Calculated properties

With LDA, we obtain for the (0 1 0) face of Ca3Rh (space group Pnma, no. 62) (t_film = 9.3 Å) an electron work function of 1.66 eV.